Task: estimate the r2SCAN-L result for TiSnPtS6 [#156].
Answer: hole eff. mass (directional harmonic avg.) 1.516 m0

Task: estimate the SOGGA result for ordered VW0.5Mo0.5Si2 [#25].
Answer: ΔH_f -0.4 eV atom⁻¹

Q: What does HSE12 give for SnSi7C8 [F-43m]?
A: The computed direct gap E_g,dir is 2.505 eV.

Task: estimate the GGA-PBEsol result for Sr2SiS4 [Ama2].
Answer: ΔH_f -1.6 eV atom⁻¹

Q: What does GGA-PBEsol give for CdScAsS [#160]?
A: The ε(0) is 12.

Task: estimate the WC result for TiC [#139].
Answer: computed VBM–CBM gap 0.0 eV

Task: estimate the GGA-PBEsol result for ordered K0.5Li0.5BeBi [#164].
Answer: lowest zone-centre optic mode frequency (negative when imaginary) 22.85 cm⁻¹, mean κ_lat (T = 300 K) 2.388 W/m-K, phonon thermal conductivity perpendicular to the c-axis at 300 K 3.013 W/m-K, κ_ph ∥ c at 300 K 1.140 W/m-K and direction-averaged lattice contribution to the thermal conductivity at 300 K with every element isotopically pure 2.393 W/m-K

Q: What does PET-MAD-S 1.6 (machine-learned potential) give for SrCaLi [#129]?
A: The volume is 41 Å³ per atom.

Task: estimate the SCAN+rVV10 result for TiCo4Pt [#216] (remark: doubtful).
Answer: volume 12 Å³ per atom

Q: What does GGA-PBEsol give for BaSrCu2P2 [P-3m1]?
A: The ΔH_f is -0.8 eV atom⁻¹.

Task: estimate the SevenNet-0+D3(BJ) (machine-learned potential) result for AsSeCl [#11].
Answer: highest Gamma-point phonon wavenumber of the calculated cell 244.3 cm⁻¹

Q: What does r²SCAN give for NbAs2 [#181]?
A: The lowest zone-centre optic mode frequency (negative when imaginary) is 84.57 cm⁻¹.

Q: What does GGA-PBEsol give for ordered Cd0.5Zn0.5S [#156] (+1% biaxial strain in the (0001) plane)?
A: The total energy per atom referenced to zero strain is 1.245 meV/atom and the average of the two in-plane principal stresses (tension taken as positive) is 1.097 GPa.

Q: What does r²SCAN give for ordered Mg0.25Zn0.75S0.5Se0.5 [#166] (on the lattice of MgCd3S2Se2)?
A: The lowest zone-centre optic mode frequency (negative when imaginary) is -103.6 cm⁻¹.

Q: What does GGA-PBEsol give for ScSbSe3 [#11]?
A: The ΔH_f is -1.0 eV atom⁻¹.

Q: What does r2SCAN+D3(BJ) give for Mg2Ga2O5 [R3m]?
A: The computed VBM–CBM gap is 3.2 eV.

Q: What does r²SCAN give for ordered MnRu2Al1.5In1.5 [#139] (remark: doubtful: two programs disagree under PBEsol)?
A: The volume is 15 Å³ per atom.

Task: estimate the HSE result for Ti2Sn2O7 [#12].
Answer: computed direct gap E_g,dir 1.556 eV

Task: estimate the PET-OMat-S (machine-learned potential) result for Rh3Cu2In [#123].
Answer: C44 92.39 GPa and Hill-averaged Poisson ratio 0.353

Task: estimate the GGA-PBEsol result for HfCoNiSi3 [#160] (-0.5% biaxial strain in the (0001) plane).
Answer: density of states within about 0.2 eV of the Fermi energy 0.346 states/eV per atom, total energy per atom referenced to zero strain 0.636 meV/atom and average of the two in-plane principal stresses (tension taken as positive) -1.345 GPa

Q: What does GGA-PBEsol give for ordered Rb0.5K1.5TlI3 [#5]?
A: The ΔH_f is -1.3 eV atom⁻¹.

Task: estimate the HSE06+D3(BJ) result for AsBi3P2 [#8].
Answer: volume 26 Å³ per atom

Q: What does HSE give for AcCuOTe [#129]?
A: The computed direct gap E_g,dir is 2.196 eV.

When unstrained BeO (bromellite, P63mc) is measured, the highest zone-centre phonon is 1097 cm⁻¹ (Raman).
Task: estimate the GGA-PBEsol result for wurtzite BeO [#186] (+2% uniaxial strain along [1-100], other dimensions held) (remark: without LO-TO splitting).
Answer: ω_max(Γ) 857 cm⁻¹